DFT results

crystal & space group & system & functional & remark & result \\
\hline
addition reaction VOCl3 + CH3OH → V(CH3O)(OH)Cl3 in the gas phase & - & - & ωB97X-D3(BJ) & - & entropy change from separated reactants to the transition state on the singlet potential energy surface at 298 K and 1 bar -159.0 J/(mol K); zero-point energy of the singlet transition state relative to the separated reactants -8.1 kJ/mol \\
the reaction CH3NH* → CH3N* + H* on Si-terminated NbSi2(10-12) & - & - & rev-vdW-DF2 & not checked against measurements & energy of reaction with all species adsorbed separately -0.18 eV \\
CH4 adsorbed on Rh(111) already carrying 7.9 CH3 adsorbates per square nanometre & - & slab area 1.01 × 10⁻¹⁴ cm² per cell & rev-vdW-DF2 & the search may have missed a lower arrangement of the layer & net Bader charge of the adsorbate -0.01 e; ΔΦ (after minus before adsorption) -0.02 eV; highest unscaled harmonic adsorbate frequency ω_max 3059 cm-1 \\
Al7BN8 & Cm & H interstitial (H(i)), atomically ordered alloy, each species in equilibrium with its pure elemental phase & HSE06 hybrid DFT & a lower state may be missing; not checked against measurements & energy of defect formation with the Fermi level at the gap centre -0.19 eV; most stable charge state with the Fermi level at midgap 1 e; formation energy at the VBM for charge state +1 -2.71 eV; formation energy at the VBM for charge state -1 4.22 eV \\
asymmetric 48.6° grain boundary (2 -5 0)/(-14 -1 8) (Σ87) in fluorite CoSi2 & - & - & r2SCAN meta-GGA & without spin, though a magnetic state lies lower & largest interstitial void radius (void center to nearest nucleus) 2.47 Å \\
C54 TiSi2 & - & Nb at the Ti position (Nb(Ti)) & RPBE & not checked against measurements & lowest eigenvalue of the elastic dipole tensor (positive for lattice expansion) 1.0 eV; middle principal value of the elastic dipole tensor Pij (positive = expands the crystal) 1.0 eV; largest eigenvalue of the defect force-dipole tensor (positive when the defect expands the lattice) 1.6 eV \\
gas-phase ligand exchange Ni(CH2CHCH2)Cp + AlCl3 → NiCpCl + Al(CH2CHCH2)Cl2 & - & - & collision-limit rate theory on PBE0-D3(BJ)//ωB97X-D3(BJ) & not checked against measurements; no saddle was found, and the real rate may be far lower; needs a change of spin, so may be far slower & upper bound on log10(k∞/cm³ molecule⁻¹ s⁻¹) on the triplet surface at 100 °C -15.4; upper bound on log10(k∞/cm³ molecule⁻¹ s⁻¹) on the triplet surface at 200 °C -13.8; upper bound on log10(k∞/cm³ molecule⁻¹ s⁻¹) on the triplet surface at 300 °C -12.8; upper bound on log10(k∞/cm³ molecule⁻¹ s⁻¹) on the triplet surface at 400 °C -12.0 \\
wurtzite AlN doped with La (8.33% of all cation sites), with the dopants restricted to alternating c-planes & - & zero stress, Al44La4N48 supercell, homogeneous polarization switching via the layered hexagonal phase & r²SCAN+rVV10 & - & mean anion shift relative to the cation sublattice 1.210 Å; mean effective charge of an anion over its switching displacement -2.95 e \\
bare, unpassivated amorphous InGaZnO4 & - & O atom (bonded to C, and to Zn of the surface) of intact adsorbed CoCp(CO)2, coverage 0.86 × 10¹⁴ cm⁻² & PBEsol ΔSCF on r²SCAN+rVV10 geometries & its lab check passed, but had no case like this; one small patch, and a learned potential made the glass; a bond of the surface opens & O 1s binding energy (referenced to the vacuum level of the adsorbate-free surface, calibrated to one measured line) 537.32 eV; O 1s core-level shift with respect to the substrate line 1.23 eV \\
F/Si(100) at a coverage of 16.9 nm⁻² (substrate initially bare with p(2×2) buckled dimers) & - & recoil ejection of SiF3 from the surface, whole SiF3 group kicked along the outward surface normal, 1 Si–Si bond to the surface, group's Si atom 0.67 Å below the topmost atom, 1.18 nm² cell, 0 K & r²SCAN+rVV10 on r²SCAN geometries & the same calculation in r2SCAN missed its lab check on differences between elements' cohesive energies & rigid separation energy of neutral SiF3 from the surface (no atoms relaxed) 3.26 eV \\
monolayer SnSe (SnS type) & - & with +1% strain applied biaxially, polarization flipped uniformly at constant lattice parameters & r²SCAN+rVV10 & not checked against measurements & transition barrier between opposite polarization states 81.72 meV per 4-atom cell \\
Ru (0001), bare & - & reaction [C5H7O2]* + Ru(chd)(CO)3 → [C5H7O2]Ru(chd)(CO)2* + CO (Ru(chd)(CO)3 = tricarbonyl(1,3-cyclohexadiene)ruthenium) at a full inhibitor layer of acetylacetone (enol) (bound by Hacac → C5H7O2* + ½ H2; 2.5 per nm²), 1.57 nm² of surface per supercell & optB88-vdW//r²SCAN+rVV10 & not checked against measurements & reaction energy to the adsorbed products, relative to the separated reactants 0.40 eV; overall reaction energy, separated reactants to separated products 0.66 eV \\
amorphous HfO2 with 6.7 OH/nm² & - & reaction C3H9OSi* + H2O → C3H10OSi + OH* at a full inhibitor layer of (dimethylamino)trimethylsilane (bound by SiMe3(NMe2) + H* → SiC3H9* + C2H7N; 2.5 per nm²), at a gas pressure of 10 Pa, in a 1.19 nm² simulation cell & transition-state theory on optB88-vdW//r²SCAN+rVV10 & r2SCAN+rVV10 missed its lab check on layers' densities and losses; one patch of a glass that a learned potential made & Arrhenius activation energy referenced to the adsorbed state at 250 °C 0.96 eV; log10(k/s⁻¹) from the adsorbed state at 250 °C 3.2; base-10 logarithm of the reverse rate coefficient in s⁻¹ at 250 °C 9.4; Arrhenius desorption energy E_des of the gaseous product, T = 250 °C 0.64 eV; log10 of the desorption rate constant of the gaseous product in s⁻¹ at 250 °C 11.0; log10 of the reactive sticking coefficient at 250 °C -5.2 \\
gas-phase reaction e + NbCl5(PH3) → PH3⁺ + NbCl5 + 2e & - & - & ωB97M-V//ωB97X-D3(BJ) & not checked against measurements & thermodynamic threshold (T = 0 K) 10.39 eV \\
freestanding ZrO2 membrane with (100) faces and 8 cation layers, derived from the tetragonal P42/nmc polymorph & - & indices for (a, b, c) = (3.6, 3.6, 5.2) Å, 3 HCl(ads) per 37 Å² on each side & r²SCAN+rVV10 & the same calculation in HSE06 missed its lab check; some molecules are loosely bound and turn easily; sensitive to the arrangement of H; the k-mesh can miss a band edge & IP (bulk VBM, average of both sides) 8.56 eV \\
TaNiB & Cmcm & r2SCAN cell and atomic positions, with b > a > c & r²SCAN+SOC & - & ballistic-limit conductance per cross-sectional area, current crossing the (001) plane 0.464 ×10¹⁵ S/m²; ballistic-limit conductance per cross-sectional area, current crossing the (100) plane 0.543 ×10¹⁵ S/m²; ballistic-limit conductance per cross-sectional area, current crossing the (010) plane 0.223 ×10¹⁵ S/m²; ballistic-limit conductance per cross-sectional area, current crossing the (110) plane 0.533 ×10¹⁵ S/m²; ballistic-limit conductance per cross-sectional area, current crossing the (101) plane 0.507 ×10¹⁵ S/m²; ballistic-limit conductance per cross-sectional area, current crossing the (011) plane 0.454 ×10¹⁵ S/m² \\
bare (111)-oriented copper surface & - & ordered monolayer of the amine C10H6F17N (R-NH2 → RNH2*, R = 1H,1H,2H,2H-perfluorodecyl), molecular coverage 3.64 nm⁻², 2 per periodic cell & BEEF-vdW on rev-vdW-DF2 geometries & this kind of calculation missed its lab check; such changes were mostly too negative & work function shift ΔΦ on coating -1.25 eV \\
SiMe3(NEt2) adsorbed on TiN(111), with a full layer of O in the places of the next N, and H on one O in three & - & coverage 1.08 × 10¹⁴ cm⁻², molecular state & vdW-DF2 & not checked against measurements; an idealized termination & energy of adsorption, negative when adsorption is favorable -0.97 eV \\
Ge-doped monoclinic Hf0.5Zr0.5O2 (P21/c) with 6.25% of cation sites substituted & - & -2% biaxial strain relative to the polar phase's (111) plane, lowest-energy orientation for this phase, one Hf15Zr15Ge2O64 SQS cell & r²SCAN+rVV10 & not checked against measurements; the monoclinic phase is strongly distorted & total energy difference with respect to the Pca2_1 ferroelectric film -24.7 meV per formula unit \\
amorphous In2O3 & - & O atom (bonded to 3 In at 2.11 to 2.14 Å), defect-free, quenched sample 2 & HSE06 on r²SCAN geometries & such values missed their lab check; a learned potential made the glass & ¹⁷O C_Q 5.24 MHz \\
P42/nmc tetragonal ZrO2, Er on 18.8% of cation sites, compensating O vacancies on 4.69% of O sites & - & unstressed, disorder represented by a single Zr26Er6O61 quasirandom cell & HSE06 on r²SCAN+rVV10 geometries & not checked against measurements; nearer to cubic than to tetragonal; 4f levels left out & calculated band gap (counting any defect levels) 5.41 eV \\
reactant-side complex (gas-phase ligand exchange, SiCl(CH3)3 + BH3 → SiHCl(CH3)2 + BH2CH3) & - & singlet spin state & PW6B95-D3(BJ)//ωB97X-D3(BJ) & not checked against measurements & 298 K enthalpy referenced to the isolated reactants -29.0 kJ/mol \\
gas-phase dissociative electron attachment e⁻ + WOCl4(OMe2) → WOCl3(OMe2) + Cl⁻ & - & - & PBE0-D3(BJ)//ωB97X-D3(BJ) & not checked against measurements & thermodynamic threshold (T = 0 K) -0.89 eV \\
alpha-quartz SiO2 & P3221 & Ag interstitial (Ag(i)), M_tot = 1 μ_B at q = +2, M_tot = 0 μ_B at q = +1 & r2SCAN meta-GGA & one charge would lose its carrier to a band; such values missed their lab check & effective vibrational energy ħΩ of the charge +2 state along the +2/+1 configuration coordinate 25 meV; relaxation energy in charge state +1, from the equilibrium geometry of charge state +2 0.96 eV; Huang–Rhys factor S for relaxation in charge state +1 from the geometry of charge state +2 27; effective vibrational energy ħΩ of the charge +1 state along the +2/+1 configuration coordinate 26 meV; emission linewidth at 0 K for electron capture by the +2 charge state 0.58 eV \\
non-crystalline In–Ga–Zn oxide with [In]:[Ga]:[Zn] = 1:3:6 & - & O atom (bonded to 1 Ga and 2 Zn; 2.95 Å from the defect) at an O vacancy (charge 0; the missing O was bonded to 1 Ga and 3 Zn; nearest metals Ga at 1.6 Å, Zn at 1.6 Å, Zn at 1.9 Å, Zn at 2.5 Å and Zn at 3.3 Å) & HSE06 on r²SCAN geometries & such values missed their lab check; a learned potential made the glass & ¹⁷O C_Q 4.09 MHz \\
amorphous TiO2 with 4.1 OH per nm² & - & reaction O-H* + Mo(cht)(CO)3 → O-Mo(CO)3(cht·H)* (Mo(cht)(CO)3 = tricarbonyl(cycloheptatriene)molybdenum), 1.46 nm² cell & r²SCAN+rVV10 & not checked against measurements; one patch of a glass that a learned potential made & reaction energy to the adsorbed products, relative to the separated reactants -1.00 eV \\
wurtzite-type AlN with gallium substituted on 16.7% of the cation sites & - & no applied stress, one quasirandom Al40Ga8N48 supercell, lowest-energy route found for polarity inversion of 48 f.u., path unconstrained & DFT (PBEsol) & not checked against measurements & activation barrier for ferroelectric switching 94.3 meV per formula unit \\
TiN(100) (bare) vs. a-Si3N4 (NH2: 4.3 nm⁻², NH: 4.3 nm⁻²) & - & initial uptake of RuO4 after the inhibitor isopropanol (100 Pa; a layer with a one-molecule gap in each cell wherever it stays), p_precursor = 10 Pa & transition-state theory on rev-vdW-DF2//r²SCAN+rVV10 (no better than guessing on published processes) & this method missed its lab check on sticking probabilities; first steps on ideal surfaces, not a film's selectivity; one patch of a glass that a learned potential made; the limits are for a further step that takes 1 s or no time; the slab has a lower form; this approach missed its lab check on selectivity; uptake on Si3N4 is rough; uptake on TiN(100) is rough & log₁₀ of uptake rate on TiN(100) over Si3N4 (lower limit, 350 °C) 7.8; upper-bound log10 uptake-rate ratio TiN(100)/Si3N4 at 350 °C 10.1 \\
aqueous half-reaction [Cu(C2H7NO)2(H2O)2]²⁺ + e⁻ ⇌ [Cu(C2H7NO)2]⁺ + 2 H2O & - & ligand, in any protonation state: ethanolamine & PBE0-D3(BJ)/SMD//B3LYP-D4 with 12 explicit outer waters & the method's mean absolute error on like measurements is 0.19 V & standard half-cell reduction potential versus SHE 0.06 V \\
YAl3N4 & Cm & Ru at the Al position (Ru(Al)), ordered compound, not a random alloy, Wyckoff site 2a, 4 × N at d_avg = 1.95 Å & r2SCAN meta-GGA & this charge state isn't settled & r_min(Ru–N), charge state q = -2 2.19 Å; off-center displacement of Ru (charge state -2) 0.13 Å \\
gaseous CF3CH2I & - & name: 1,1,1-trifluoro-2-iodoethane & ωB97M-V//ωB97X-D3(BJ) & - & VIE 9.84 eV; adiabatic IP 9.75 eV \\
cyclo[CH(SiI3)CHCHCHCH] adsorbed on Ni/Si-terminated NiSi(010) (axes b < a < c) & - & - & optB88-vdW//rev-vdW-DF2 & the same calculation in rev-vdW-DF2 missed its lab check & Ead (negative = bound) -2.51 eV; E_f (vs. HI(g), SiH4(g), CH4(g), H2(g)) 1.20 eV \\